Relaxed structures from a DFT study of Re on Sn's site in Zn2SnO4 (P4122)

They can include metastable forms and reference structures, such as a clean host or a free molecule. Learned potentials proposed many of the starting structures, and made any amorphous part.

A periodic cell (O160ReSn39Zn80, charge +2, atomic moments summing to 1 μB), relaxed in r2SCAN:
280
Lattice="6.133 12.266 -8.6148 6.133 12.266 8.6148 12.266 -6.133 -8.6148" pbc="T T T"
O 18.345 7.709 -15.181
Zn 17 6.136 -15.077
O 16.825 3.214 -13.007
O 16.833 6.08 -12.989
O 16.82 9.339 -13.01
Sn 15.328 4.703 -12.926
O 13.832 6.079 -12.868
Zn 18.392 10.895 -12.92
O 13.838 9.345 -12.835
O 19.976 9.332 -12.847
Zn 16.837 7.692 -11.846
O 15.195 4.558 -10.857
Zn 13.643 0.023 -10.78
Sn 13.7 3.072 -10.77
O 12.325 4.572 -10.825
Zn 13.644 6.136 -10.77
Sn 13.702 9.201 -10.766
Sn 19.826 9.195 -10.768
O 12.324 10.711 -10.812
O 15.19 10.695 -10.848
O 18.457 10.696 -10.828
Zn 19.772 12.263 -10.769
O 12.324 1.57 -10.717
O 15.194 1.573 -10.69
O 12.322 7.708 -10.709
O 15.194 7.714 -10.686
O 18.457 7.693 -10.723
O 18.455 13.827 -10.715
O 21.327 13.838 -10.687
Zn 10.693 10.652 -9.755
Zn 10.703 4.58 -9.701
Zn 16.839 4.578 -9.699
Zn 16.844 10.704 -9.692
O 13.836 0.049 -8.68
O 13.845 2.922 -8.7
O 13.841 6.189 -8.671
O 7.72 9.08 -8.693
O 13.846 9.058 -8.696
O 13.823 12.33 -8.658
O 19.961 12.319 -8.67
O 19.976 15.187 -8.7
Zn 12.195 -4.676 -8.616
O 10.7 0.066 -8.559
Zn 12.266 1.383 -8.617
Sn 15.334 1.432 -8.62
O 10.703 6.201 -8.563
O 16.838 6.189 -8.561
Zn 12.279 7.498 -8.616
Zn 18.4 7.506 -8.616
Sn 9.204 7.566 -8.617
Sn 15.34 7.564 -8.616
O 16.832 12.318 -8.555
O 10.575 12.387 -8.644
Zn 18.401 13.64 -8.614
Zn 12.313 13.678 -8.607
Sn 15.344 13.698 -8.614
Sn 21.461 13.691 -8.615
O 10.687 2.936 -8.536
O 10.677 9.088 -8.534
O 16.825 9.06 -8.528
O 7.872 12.399 -8.497
O 16.818 15.196 -8.53
Zn 13.825 -1.526 -7.516
Zn 7.688 4.573 -7.545
Zn 13.825 4.571 -7.542
Zn 13.845 10.698 -7.542
Zn 19.951 10.701 -7.547
Zn 19.948 16.832 -7.545
Zn 7.7 10.581 -7.424
O 9.288 13.865 -6.655
O 12.161 13.824 -6.567
O 9.34 -4.554 -6.548
Sn 10.815 -3.054 -6.458
Zn 10.889 0.008 -6.461
O 9.342 1.582 -6.546
O 12.209 1.569 -6.519
O 15.477 1.57 -6.548
Sn 10.835 3.073 -6.466
Zn 10.893 6.134 -6.463
Zn 17.024 6.13 -6.461
O 6.078 7.71 -6.515
O 9.336 7.742 -6.55
O 12.213 7.703 -6.523
O 15.481 7.706 -6.541
O 18.341 7.695 -6.512
Sn 4.688 9.197 -6.458
Sn 10.85 9.201 -6.464
Sn 16.972 9.196 -6.458
Zn 17.027 12.262 -6.459
O 15.462 13.847 -6.546
O 18.335 13.829 -6.512
O 21.604 13.835 -6.542
Sn 16.967 15.335 -6.46
Sn 10.825 15.353 -6.462
Zn 17.026 18.403 -6.462
O 9.328 -1.573 -6.377
O 12.206 -1.573 -6.416
O 9.336 4.564 -6.381
O 12.21 4.571 -6.409
O 15.477 4.559 -6.374
O 6.064 10.709 -6.412
O 9.374 10.733 -6.385
O 12.204 10.719 -6.435
O 15.479 10.683 -6.374
O 18.347 10.693 -6.393
Zn 10.911 12.262 -6.405
O 12.202 16.825 -6.433
O 15.472 16.826 -6.378
O 18.34 16.835 -6.406
O 21.605 16.826 -6.385
Zn 7.701 1.556 -5.394
Zn 13.826 1.561 -5.39
Zn 7.692 7.682 -5.381
Zn 13.834 7.683 -5.391
Zn 7.646 13.833 -5.371
Zn 13.828 13.823 -5.392
Zn 19.955 13.821 -5.386
Zn 19.952 19.959 -5.381
O 10.696 -0.058 -4.365
O 4.556 3.201 -4.386
O 10.688 3.209 -4.395
O 16.83 3.204 -4.39
O 4.569 6.069 -4.357
O 10.7 6.08 -4.369
O 16.836 9.337 -4.377
O 10.696 9.353 -4.399
O 10.697 12.224 -4.364
O 16.83 12.206 -4.356
O 10.669 15.447 -4.411
O 16.814 15.476 -4.392
O 10.702 18.329 -4.368
O 16.829 18.345 -4.362
Zn 6.137 -1.376 -4.31
Sn 9.195 -1.429 -4.306
O 13.831 -0.063 -4.264
Sn 9.202 4.701 -4.31
Sn 15.337 4.699 -4.304
Zn 6.138 4.754 -4.308
Zn 12.269 4.758 -4.31
O 13.841 6.076 -4.251
O 16.855 6.066 -4.338
Sn 9.204 10.838 -4.294
Sn 15.33 10.835 -4.309
Zn 6.126 10.895 -4.298
Zn 12.271 10.879 -4.299
Zn 18.39 10.897 -4.308
O 7.704 12.212 -4.276
O 13.821 12.207 -4.271
Sn 9.195 16.965 -4.303
Zn 12.269 17.024 -4.308
Sn 15.329 16.97 -4.31
Zn 18.397 17.026 -4.307
O 13.828 18.345 -4.254
O 7.694 -0.05 -4.241
O 7.706 3.202 -4.217
O 13.85 3.204 -4.225
O 7.698 6.072 -4.249
O 7.72 9.348 -4.236
O 13.845 9.338 -4.229
O 19.962 12.194 -4.248
O 13.827 15.474 -4.238
O 19.979 15.469 -4.226
Zn 4.653 1.566 -3.258
Zn 10.715 1.565 -3.24
Zn 4.579 7.698 -3.238
Zn 10.715 7.694 -3.237
Zn 16.84 7.69 -3.234
Zn 10.704 13.827 -3.203
Zn 16.841 13.833 -3.235
Zn 10.704 19.953 -3.234
Zn 16.849 19.957 -3.238
Sn 7.583 3.074 -2.15
Sn 13.695 3.06 -2.156
O 2.936 4.545 -2.233
O 6.19 4.555 -2.194
O 9.063 4.561 -2.236
O 12.325 4.564 -2.212
O 15.19 4.554 -2.234
Zn 7.513 6.135 -2.154
Zn 13.637 6.128 -2.156
Sn 7.569 9.198 -2.158
Sn 13.7 9.199 -2.157
O 6.196 10.7 -2.214
O 9.06 10.696 -2.237
O 12.325 10.701 -2.212
O 15.187 10.695 -2.242
O 18.455 10.699 -2.187
Zn 13.643 12.269 -2.154
Sn 13.696 15.333 -2.159
O 9.058 16.812 -2.242
O 12.318 16.831 -2.217
O 15.184 16.83 -2.242
Zn 13.637 18.397 -2.154
Zn 7.532 0.001 -2.15
O 9.062 1.578 -2.067
O 6.194 7.698 -2.105
O 9.067 7.717 -2.077
O 12.331 7.699 -2.103
O 15.213 7.72 -2.067
Sn 19.837 9.24 -2.147
Zn 7.508 12.264 -2.149
O 9.053 13.839 -2.072
O 12.325 13.832 -2.101
O 15.19 13.847 -2.076
O 12.322 19.969 -2.095
O 15.199 20.015 -2.067
Sn 13.686 21.468 -2.148
O 6.19 1.572 -2.045
O 18.525 7.681 -2.039
O 3.027 1.629 -1.931
Zn 4.574 4.598 -1.093
Zn 10.712 4.581 -1.079
Zn 16.81 4.56 -1.061
Zn 10.71 10.712 -1.077
Zn 16.816 10.732 -1.079
Zn 10.704 16.842 -1.08
O 1.672 2.888 -0.072
O 7.703 2.93 -0.074
O 7.702 6.2 -0.058
O 13.832 6.189 -0.057
O 7.71 9.061 -0.088
O 13.846 9.063 -0.087
O 7.701 12.325 -0.052
O 13.834 12.329 -0.055
O 7.708 15.188 -0.084
O 13.839 15.196 -0.088
O 13.833 18.468 -0.057
Re 3.044 1.398 -0.01
O 16.852 6.206 0.043
Zn 6.135 7.513 -0.002
Zn 12.263 7.512 -0.002
Sn 9.204 7.574 -0.004
Sn 15.32 7.564 0.001
Zn 12.268 13.643 0
Sn 9.201 13.698 -0.001
Sn 15.332 13.708 -0.003
Zn 12.259 19.769 0.003
O 4.416 2.874 0.071
O 4.566 6.181 0.06
O 10.7 6.196 0.054
O 4.558 9.056 0.077
O 10.692 9.067 0.083
O 16.819 9.073 0.078
O 10.702 12.328 0.051
O 10.688 15.194 0.08
O 10.698 18.454 0.057
O 10.687 21.32 0.088
Zn 7.711 4.594 1.075
Zn 7.688 10.704 1.066
Zn 13.813 10.711 1.071
O 6.077 7.704 2.1
O 9.338 7.718 2.07
O 12.207 7.707 2.101
Sn 4.697 9.201 2.146
Zn 10.892 12.269 2.147
O 9.347 13.841 2.071
O 12.207 13.832 2.106
Sn 10.838 15.334 2.147
O 3.201 4.538 2.231
Zn 4.766 6.149 2.159
Sn 10.831 9.203 2.153
O 6.077 10.697 2.207
O 9.337 10.695 2.239
O 12.203 10.704 2.215
O 9.333 16.81 2.24
O 12.207 16.836 2.209
Zn 10.893 18.401 2.154
Zn 7.697 7.69 3.223
Zn 7.698 13.831 3.2
O 10.68 9.353 4.235
Sn 9.199 10.838 4.298
Zn 6.129 10.855 4.288
O 10.695 12.213 4.274
Sn 9.203 16.965 4.299
O 7.708 9.353 4.402
O 7.701 12.222 4.35
O 7.733 15.441 4.421
O 6.187 10.71 6.446
O 9.004 10.768 6.397
Zn 7.445 12.252 6.354

A periodic cell (O64ReSn15Zn32, charge +3), relaxed in HSE06:
112
Lattice="6.133 6.133 -8.6148 6.133 -6.133 -8.6148 -6.133 6.133 -8.6148" pbc="T T T"
Zn 4.727 6.122 -23.696
O 6.062 4.561 -23.635
O 4.55 3.198 -21.623
O 4.556 6.056 -21.594
O 7.734 3.205 -21.454
Zn 6.127 4.747 -21.526
Zn 4.571 7.673 -20.466
O 2.936 4.542 -19.47
Sn 7.6 3.073 -19.393
O 6.212 4.547 -19.433
O 6.216 1.574 -19.289
O 9.082 1.587 -19.291
O 2.925 7.748 -19.289
O 3.032 1.627 -19.075
Zn 4.587 4.615 -18.339
O 7.686 0.081 -17.275
O 4.38 0.175 -17.337
O 1.701 2.848 -17.313
O 7.722 2.936 -17.325
O 1.573 6.198 -17.289
O 1.598 9.075 -17.319
O 10.712 0.081 -17.19
Re 3.066 1.357 -17.233
Sn 9.199 1.432 -17.232
Zn 6.221 1.473 -17.223
O 4.431 2.849 -17.152
O 4.558 6.198 -17.175
Sn 3.066 7.562 -17.232
O 1.752 0.175 -17.131
Zn 1.545 4.616 -16.126
Zn 1.572 10.525 -16.004
O 3.103 1.625 -15.392
O -0.084 1.575 -15.176
O 5.982 1.559 -15.187
O 9.316 1.587 -15.174
O 3.207 7.748 -15.175
Sn -1.468 3.073 -15.072
Sn 4.686 3.121 -15.11
O 6.065 4.56 -15.07
Zn -1.386 6.138 -15.085
Zn 4.762 6.161 -15.072
O -0.066 7.71 -15.121
Sn -1.444 9.192 -15.076
O 9.342 -1.588 -14.98
O 3.268 -1.51 -14.993
O -0.08 4.547 -15.032
O 3.195 4.541 -14.995
Zn 4.865 -0.026 -14.914
Zn 7.697 1.546 -13.986
Zn 1.561 7.673 -13.999
Zn 1.416 1.554 -13.93
O 4.524 3.17 -13.07
O 4.567 -2.925 -13.016
O -1.603 3.205 -13.011
Zn 6.128 4.702 -12.968
O 4.581 6.042 -12.976
O -1.579 6.056 -12.96
Sn 3.073 -1.441 -12.908
Zn 6.137 -1.431 -12.883
Sn 9.199 -1.442 -12.928
O 1.578 -0.077 -12.89
O 4.566 -0.069 -12.941
O 7.684 -0.09 -12.875
Zn 0.005 4.747 -12.939
Sn 3.066 4.69 -12.922
O 1.576 6.056 -12.871
O 7.74 -2.962 -12.781
O 1.582 3.198 -12.842
O 7.697 3.208 -12.834
Zn -1.419 7.688 -11.919
Zn 4.568 7.679 -11.864
Zn 4.567 1.568 -11.817
O 2.932 -1.577 -10.862
O 2.923 4.545 -10.871
O -3.269 4.622 -10.857
O 6.201 -1.573 -10.781
Zn 1.384 0.004 -10.765
Zn 7.503 0.027 -10.778
Sn 1.443 3.059 -10.774
Sn 7.554 3.067 -10.765
O 0.07 4.561 -10.83
O 6.183 4.556 -10.813
Zn 1.405 6.122 -10.769
O 6.282 -4.574 -10.663
Sn 7.579 -3.013 -10.74
O 0.065 1.577 -10.729
O 2.925 1.586 -10.68
O 6.199 1.581 -10.71
Zn -1.573 4.391 -9.846
Zn 4.552 -1.525 -9.673
Zn 4.551 4.563 -9.678
O 1.576 0.083 -8.679
O 1.582 2.932 -8.719
Zn 6.044 -4.66 -8.627
O 4.556 0.083 -8.556
Zn 0.007 1.377 -8.626
Zn 6.125 1.377 -8.609
Sn 3.066 1.45 -8.617
O 4.543 -3.197 -8.525
O -1.598 2.942 -8.531
O 4.55 2.932 -8.517
Zn 1.58 -1.525 -7.563
Zn 1.58 4.563 -7.558
O 3.206 1.586 -6.554
O -0.067 1.582 -6.525
Sn -1.422 3.068 -6.47
O 3.2 -1.578 -6.373
O -0.051 4.557 -6.423
Zn 1.565 1.568 -5.418
Sn 3.058 -1.441 -4.327
O 1.566 -0.069 -4.294
Zn 1.266 -0.027 -2.32

A periodic cell (O64ReSn15Zn32, charge +2, net moment 1 μB), relaxed in HSE06 with forces of up to 0.18 eV/Å left:
112
Lattice="6.133 6.133 -8.6148 6.133 -6.133 -8.6148 -6.133 6.133 -8.6148" pbc="T T T"
Zn 4.742 6.129 -23.696
O 4.549 3.197 -21.626
O 4.562 6.059 -21.596
Zn 6.133 4.747 -21.528
O 7.731 3.199 -21.449
Zn 4.578 7.679 -20.465
O 2.934 4.548 -19.481
Sn 7.591 3.066 -19.388
O 6.208 4.545 -19.429
O 6.219 1.568 -19.3
O 9.083 1.586 -19.289
O 2.926 7.745 -19.294
O 3.037 1.629 -19.139
Zn 4.579 4.598 -18.331
O 4.43 0.142 -17.274
O 7.699 0.066 -17.281
Re 3.039 1.389 -17.257
O 1.684 2.876 -17.319
O 7.713 2.921 -17.325
O 1.577 6.201 -17.29
O 1.593 9.073 -17.323
O 10.716 0.082 -17.191
Zn 6.176 1.407 -17.23
Sn 9.195 1.429 -17.23
O 4.401 2.857 -17.157
O 4.559 6.198 -17.186
Sn 3.071 7.568 -17.237
O 1.771 0.161 -17.089
Zn 1.556 4.605 -16.133
Zn 1.568 10.552 -16.026
O 3.167 1.588 -15.297
O -0.07 1.577 -15.176
O 6.02 1.562 -15.18
O 9.328 1.584 -15.174
O 3.208 7.731 -15.177
Sn -1.454 3.07 -15.074
Sn 4.672 3.075 -15.096
O 6.047 4.54 -15.071
Zn -1.382 6.134 -15.085
Zn 4.755 6.138 -15.082
O -0.066 7.708 -15.125
Sn -1.444 9.19 -15.077
O 3.237 -1.561 -14.982
O 9.341 -1.59 -14.986
Zn 4.781 -0.008 -15.013
O 3.201 4.539 -14.989
O -0.075 4.551 -15.035
O -0.075 10.691 -15.024
Zn 7.682 1.547 -14.006
Zn 1.512 1.552 -13.992
Zn 1.561 7.674 -14
O 4.568 -2.932 -13.014
O 4.563 -0.07 -12.97
O -1.596 3.203 -13.015
O 4.537 3.178 -13.046
Zn 6.129 4.703 -12.97
O 4.581 6.044 -12.973
O -1.575 6.058 -12.967
Sn 3.074 -1.444 -12.909
Zn 6.133 -1.4 -12.915
Sn 9.204 -1.437 -12.935
O 1.58 -0.077 -12.892
O 7.695 -0.083 -12.88
Zn 0.006 4.745 -12.934
Sn 3.069 4.688 -12.923
O 1.579 6.055 -12.873
O 7.738 -2.956 -12.805
O 1.587 3.196 -12.843
O 7.705 3.209 -12.836
Zn -1.466 7.683 -11.882
Zn 4.578 7.675 -11.857
Zn 4.57 1.554 -11.831
O 2.932 -1.583 -10.86
O 2.925 4.542 -10.868
O -3.262 4.619 -10.86
Sn 7.586 -3.029 -10.761
O 6.206 -1.58 -10.8
Zn 1.384 -0.001 -10.772
Zn 7.509 0.018 -10.78
Sn 1.437 3.059 -10.778
Sn 7.56 3.068 -10.77
O 0.067 4.559 -10.827
O 6.196 4.565 -10.807
Zn 1.402 6.12 -10.773
O 6.279 -4.585 -10.669
O 0.069 1.568 -10.728
O 2.926 1.583 -10.682
O 6.203 1.578 -10.717
Zn -1.568 4.514 -9.766
Zn 4.564 -1.534 -9.684
Zn 4.558 4.566 -9.683
O 1.576 0.073 -8.675
O 1.583 2.926 -8.718
Zn 6.058 -4.662 -8.628
O 4.56 0.077 -8.563
Zn 0.005 1.377 -8.629
Sn 3.067 1.442 -8.622
Zn 6.129 1.376 -8.614
O 4.544 -3.198 -8.528
O -1.597 2.948 -8.533
O 4.55 2.929 -8.521
Zn 1.564 -1.545 -7.559
Zn 1.564 4.562 -7.55
O 3.207 1.582 -6.56
O -0.071 1.571 -6.527
Sn -1.426 3.061 -6.469
O 3.201 -1.586 -6.376
O -0.073 4.567 -6.428
Zn 1.562 1.564 -5.424
Sn 3.066 -1.442 -4.326
O 1.568 -0.072 -4.301
Zn 1.305 -0.022 -2.31

A periodic cell (O64ReSn15Zn32, charge +1, net moment 2 μB), relaxed in HSE06 with forces of up to 0.13 eV/Å left:
112
Lattice="6.133 6.133 -8.6148 6.133 -6.133 -8.6148 -6.133 6.133 -8.6148" pbc="T T T"
Zn 4.743 6.132 -23.694
O 4.547 3.198 -21.63
O 4.559 6.059 -21.595
Zn 6.131 4.747 -21.534
O 7.718 3.199 -21.444
Zn 4.577 7.684 -20.464
O 2.932 4.544 -19.486
Sn 7.575 3.068 -19.385
O 6.203 4.555 -19.427
O 6.198 1.575 -19.299
O 9.064 1.584 -19.288
O 2.928 7.728 -19.293
O 2.939 1.557 -19.244
Zn 4.571 4.6 -18.324
O 7.7 0.07 -17.279
O 1.7 2.901 -17.313
O 7.713 2.926 -17.322
O 1.577 6.209 -17.282
O 1.591 9.088 -17.322
O 1.684 0.148 -17.224
O 4.447 0.147 -17.243
O 10.699 0.069 -17.186
Re 3.065 1.444 -17.234
Zn 6.166 1.398 -17.223
Sn 9.202 1.436 -17.23
O 4.429 2.902 -17.151
O 4.554 6.21 -17.182
Sn 3.064 7.585 -17.234
Zn 1.559 4.599 -16.14
Zn 1.562 10.685 -16.112
O -0.065 1.574 -15.165
O 3.194 1.556 -15.223
O 6.034 1.568 -15.169
O 9.332 1.582 -15.174
O 3.206 7.728 -15.175
Sn -1.444 3.065 -15.083
Sn 4.673 3.07 -15.071
O 6.046 4.547 -15.05
Zn -1.384 6.134 -15.081
Zn 4.748 6.137 -15.078
O -0.069 7.706 -15.129
Sn -1.439 9.194 -15.08
O 3.218 -1.566 -14.98
O 6.048 -1.553 -15.042
O 9.338 -1.588 -14.987
Zn 4.737 0.005 -15.029
O 3.199 4.544 -14.98
O -0.073 4.555 -15.037
O -0.074 10.697 -15.031
Zn 1.541 1.548 -14.002
Zn 7.681 1.551 -14.007
Zn 1.556 7.683 -14.002
O 4.555 -2.93 -13.013
O 4.56 -0.075 -12.956
O -1.587 3.2 -13.023
O 4.543 3.189 -13.02
O -1.574 6.057 -12.972
O 4.565 6.057 -12.971
Sn 3.065 -1.446 -12.91
Zn 6.133 -1.39 -12.916
Sn 9.199 -1.441 -12.932
O 1.574 -0.076 -12.878
O 7.7 -0.077 -12.879
Zn 0.001 4.747 -12.93
Sn 3.067 4.691 -12.919
Zn 6.131 4.742 -12.935
O 1.574 6.059 -12.87
O 7.722 -2.943 -12.829
O 1.584 3.198 -12.835
O 7.709 3.203 -12.836
Zn 4.573 1.553 -11.828
Zn -1.541 7.682 -11.848
O 2.929 -1.587 -10.857
O 2.927 4.545 -10.864
O -3.22 4.567 -10.87
Sn 7.592 -3.065 -10.777
O 6.22 -1.586 -10.801
Zn 1.383 0.001 -10.768
Zn 7.517 0.005 -10.772
Sn 1.437 3.062 -10.771
Sn 7.568 3.068 -10.77
O 0.072 4.564 -10.818
O 6.218 4.578 -10.809
Zn 1.39 6.131 -10.772
O 6.229 -4.566 -10.682
O 0.069 1.573 -10.721
O 2.925 1.584 -10.675
O 6.207 1.576 -10.715
Zn 4.577 -1.547 -9.69
Zn -1.564 4.551 -9.738
Zn 4.576 4.569 -9.695
O 1.573 0.074 -8.667
O 1.583 2.93 -8.711
Zn 6.099 -4.733 -8.626
O 4.559 0.074 -8.568
Zn 0.002 1.383 -8.62
Sn 3.067 1.442 -8.616
Zn 6.13 1.383 -8.615
O 4.553 -3.206 -8.531
O 4.55 2.93 -8.525
O -1.593 2.953 -8.526
Zn 1.557 -1.548 -7.546
Zn 1.557 4.569 -7.541
O 3.207 1.583 -6.558
O -0.076 1.577 -6.52
Sn -1.436 3.07 -6.462
O 3.204 -1.588 -6.377
Zn 1.558 1.553 -5.406
Sn 3.066 -1.445 -4.324
O 1.571 -0.075 -4.279
Zn -1.551 1.551 -3.227
Zn 1.393 0.005 -2.206

A periodic cell (O64ReSn15Zn32, net moment 3 μB), relaxed in HSE06 with forces of up to 0.16 eV/Å left:
112
Lattice="6.133 6.133 -8.6148 6.133 -6.133 -8.6148 -6.133 6.133 -8.6148" pbc="T T T"
Zn 4.748 6.133 -23.695
O 4.546 3.198 -21.632
O 4.56 6.059 -21.592
Zn 6.134 4.75 -21.541
O 7.718 3.202 -21.444
Zn 4.577 7.686 -20.464
O 2.929 4.545 -19.481
Sn 7.569 3.065 -19.382
O 6.205 4.56 -19.435
O 2.933 1.576 -19.255
O 6.204 1.572 -19.332
O 9.063 1.586 -19.293
O 2.928 7.72 -19.293
Zn 4.575 4.576 -18.308
O 1.62 0.101 -17.277
O 7.702 0.074 -17.282
O 1.605 2.923 -17.322
O 7.717 2.931 -17.323
O 1.575 6.208 -17.282
O 1.587 9.069 -17.326
O 4.511 0.102 -17.188
O 10.695 0.074 -17.183
Zn 0.014 1.38 -17.228
Zn 6.118 1.38 -17.237
Sn 9.198 1.44 -17.233
Re 3.065 1.478 -17.233
O 4.557 6.207 -17.183
Sn 3.066 7.578 -17.231
O 4.527 2.922 -17.142
Zn 1.557 4.577 -16.157
O 3.199 1.577 -15.21
O 9.336 1.586 -15.173
O 3.204 7.719 -15.171
Zn 4.729 -0.002 -15.088
O -0.072 1.573 -15.133
O 6.053 1.567 -15.136
Sn -1.437 3.067 -15.081
Sn 4.692 3.065 -15.081
Zn -1.386 6.134 -15.078
Zn 4.744 6.132 -15.079
O -0.072 7.704 -15.129
Sn -1.434 9.198 -15.08
O 3.205 -1.585 -14.985
O 9.338 -1.588 -14.985
O 3.202 4.545 -14.986
O -0.073 4.56 -15.03
O 6.058 4.558 -15.029
O -0.07 10.694 -15.034
Zn 1.56 1.552 -14.013
Zn 7.682 1.551 -14.007
Zn 1.555 7.686 -14
O 4.549 -2.933 -13.015
O 4.556 -0.072 -12.977
O -1.587 3.202 -13.02
O 4.543 3.197 -13.02
O -1.576 6.061 -12.972
O 4.558 6.059 -12.974
Sn 3.067 -1.442 -12.926
Zn 6.131 -1.379 -12.927
Sn 9.202 -1.442 -12.925
O 1.575 -0.072 -12.878
O 7.707 -0.075 -12.876
Sn 3.066 4.691 -12.928
Zn -0.002 4.75 -12.924
Zn 6.133 4.754 -12.922
O 1.573 6.059 -12.873
O 7.722 -2.935 -12.828
O 1.585 3.199 -12.832
O 7.716 3.2 -12.835
Zn 4.578 1.552 -11.846
Zn -1.561 7.684 -11.837
O 2.928 -1.586 -10.865
O -3.206 4.548 -10.866
O 2.926 4.545 -10.866
Sn 7.573 -3.071 -10.766
O 6.207 -1.575 -10.822
Zn 1.385 0.001 -10.772
Zn 7.52 -0.001 -10.771
Sn 1.433 3.064 -10.768
Sn 7.57 3.067 -10.771
O 0.069 4.561 -10.817
O 6.208 4.563 -10.818
Zn 1.384 6.133 -10.77
O 6.211 -4.566 -10.714
O 0.07 1.571 -10.721
O 2.928 1.586 -10.678
O 6.207 1.572 -10.721
Zn 4.578 -1.554 -9.694
Zn -1.564 4.595 -9.689
Zn 4.578 4.58 -9.695
O 1.573 0.074 -8.667
O 1.585 2.931 -8.708
O 4.558 0.073 -8.569
Zn -0.001 1.382 -8.618
Sn 3.066 1.442 -8.618
Zn 6.133 1.382 -8.617
O 4.548 -3.203 -8.526
O -1.587 2.937 -8.525
O 4.547 2.931 -8.526
Zn 1.553 -1.553 -7.541
Zn -4.57 4.594 -7.547
Zn 1.553 4.58 -7.54
O 3.204 1.586 -6.558
O -0.075 1.573 -6.514
Sn -1.44 3.067 -6.464
O 3.203 -1.586 -6.371
O -0.077 4.563 -6.417
Zn 1.555 1.552 -5.389
Sn 3.066 -1.442 -4.31
O 1.576 -0.072 -4.259
Zn -1.55 1.551 -3.229
Zn 1.402 -0.001 -2.148

A periodic cell (O64ReSn15Zn32, charge -1), relaxed in HSE06 with forces of up to 0.25 eV/Å left:
112
Lattice="6.133 6.133 -8.6148 6.133 -6.133 -8.6148 -6.133 6.133 -8.6148" pbc="T T T"
Zn 4.757 6.137 -23.699
O 4.547 3.2 -21.637
O 4.565 6.061 -21.598
Zn 6.132 4.748 -21.541
O 7.708 3.2 -21.437
O 2.938 4.556 -19.491
Sn 7.558 3.064 -19.376
O 6.2 4.563 -19.431
O 2.873 1.561 -19.333
O 6.187 1.573 -19.333
O 9.049 1.586 -19.291
O 2.935 7.715 -19.293
Zn 4.564 4.56 -18.297
O 1.605 0.073 -17.323
O 7.7 0.078 -17.283
O 1.605 2.938 -17.344
O 7.717 2.933 -17.322
O 1.575 6.207 -17.282
O 1.588 9.068 -17.328
O 10.697 0.079 -17.183
Zn 0.044 1.375 -17.236
Zn 6.088 1.376 -17.229
Sn 9.198 1.444 -17.233
Re 3.068 1.481 -17.227
O 4.558 6.208 -17.183
Sn 3.066 7.577 -17.232
O 4.529 0.072 -17.143
O 4.526 2.941 -17.124
Zn 1.569 4.558 -16.169
Zn 7.679 4.576 -16.147
O 9.35 1.585 -15.174
O 3.196 7.716 -15.172
Zn 4.712 0.019 -15.084
O -0.057 1.573 -15.132
O 3.256 1.56 -15.127
O 6.09 1.572 -15.133
Sn 4.693 3.049 -15.074
Sn -1.427 3.065 -15.087
Zn -1.385 6.131 -15.079
Zn 4.737 6.126 -15.079
O -0.076 7.705 -15.132
Sn -1.441 9.201 -15.081
O 9.336 -1.585 -14.99
O -0.067 4.563 -15.033
O 3.195 4.555 -14.974
O 6.057 4.564 -15.017
O -0.071 10.694 -15.035
Zn 1.599 1.551 -14.033
Zn 7.695 1.551 -14.008
Zn 1.55 7.687 -13.999
O 4.537 -2.936 -13.017
O 4.558 -0.082 -12.956
O -1.576 3.198 -13.027
O 4.555 3.215 -13.001
O -1.573 6.059 -12.975
O 4.551 6.064 -12.973
O 7.711 -2.919 -12.852
Sn 3.063 -1.444 -12.922
Zn 6.134 -1.379 -12.931
Sn 9.202 -1.441 -12.928
O 1.571 -0.074 -12.874
O 7.714 -0.07 -12.877
Zn -0.001 4.747 -12.924
Sn 3.062 4.694 -12.924
Zn 6.131 4.753 -12.918
O 1.566 6.062 -12.867
O 1.585 3.202 -12.826
O 7.728 3.196 -12.833
Zn -1.552 1.553 -11.851
Zn 4.584 1.556 -11.851
Zn -1.602 7.683 -11.815
Zn 4.571 7.686 -11.843
O 2.922 -1.59 -10.861
O -3.181 4.524 -10.876
O 2.928 4.547 -10.861
Sn 7.573 -3.081 -10.781
O 6.208 -1.567 -10.833
Zn 1.384 -0.001 -10.77
Zn 7.528 -0.007 -10.772
Sn 1.438 3.067 -10.767
Sn 7.582 3.069 -10.773
O 0.07 4.561 -10.816
O 6.216 4.561 -10.824
Zn 1.374 6.138 -10.766
O 6.176 -4.561 -10.717
O 0.074 1.572 -10.718
O 2.93 1.588 -10.676
O 6.214 1.573 -10.722
Zn 4.586 -1.558 -9.702
Zn -1.563 4.616 -9.673
Zn 4.589 4.588 -9.7
O 1.573 0.075 -8.663
O 1.585 2.933 -8.708
O 4.559 0.075 -8.572
Zn -0.003 1.385 -8.613
Sn 3.066 1.444 -8.617
Zn 6.136 1.384 -8.622
O 4.548 -3.2 -8.527
O -1.589 2.934 -8.521
O 4.548 2.933 -8.528
Zn -4.57 4.617 -7.562
Zn 1.542 4.588 -7.536
O 3.202 1.587 -6.56
O -0.082 1.572 -6.514
Sn -1.449 3.069 -6.462
O 3.209 -1.59 -6.374
O -2.951 4.526 -6.36
O -0.084 4.561 -6.41
Zn 1.548 1.555 -5.385
Sn 3.07 -1.446 -4.314
O 1.574 -0.083 -4.279
Zn 1.418 0.018 -2.153
